{"formula": "InCl", "sg": "R3", "xc": "a fit to the RPA's screening (on r2SCAN's bands)", "inverse screening length [Å⁻¹]": 1.16}
{"formula": "BaAl4S7", "sg": "Cmm2", "xc": "a fit to the RPA's screening (on r2SCAN's bands)", "inverse screening length [Å⁻¹]": 1.25}
{"formula": "Rb2KBiBr6", "sg": "I4/m", "xc": "a fit to the RPA's screening (on r2SCAN's bands)", "inverse screening length [Å⁻¹]": 1.13}
{"formula": "scheelite-type NaIO4", "xc": "a fit to the RPA's screening (on r2SCAN's bands)", "inverse screening length [Å⁻¹]": 1.35}
{"formula": "Rb2NaP", "sg": "P6_3/mmc", "xc": "a fit to the RPA's screening (on r2SCAN's bands)", "inverse screening length [Å⁻¹]": 1.05}
{"formula": "LaOF", "sg": "P-62m", "xc": "a fit to the RPA's screening (on r2SCAN's bands)", "inverse screening length [Å⁻¹]": 1.45}
{"formula": "ordered Sn0.5Ge0.5Se", "sg": "Pmc2_1", "xc": "a fit to the RPA's screening (on r2SCAN's bands)", "inverse screening length [Å⁻¹]": 1.21}
{"formula": "KSeH", "sg": "P21/m", "xc": "a fit to the RPA's screening (on r2SCAN's bands)", "inverse screening length [Å⁻¹]": 1.17}
{"formula": "CsK2Cd3P3", "sg": "P-62m", "xc": "a fit to the RPA's screening (on r2SCAN's bands)", "inverse screening length [Å⁻¹]": 1.12}
{"formula": "B1 CsH", "xc": "a fit to the RPA's screening (on r2SCAN's bands)", "inverse screening length [Å⁻¹]": 1.11}
{"formula": "ordered PbSe0.5S0.5", "sg": "R-3m", "xc": "a fit to the RPA's screening (on r2SCAN's bands)", "inverse screening length [Å⁻¹]": 1.19}
{"formula": "Ga2TeS2", "sg": "I41md", "xc": "a fit to the RPA's screening (on r2SCAN's bands)", "inverse screening length [Å⁻¹]": 1.21}